At the LDA level, AlCl₃ (R3̄) shows a calculated energy gap of 5.3 eV. According to WC, AlInTiY (P4mm) (in the unit cell of YScInAl) has a calculated energy gap of 0.0 eV.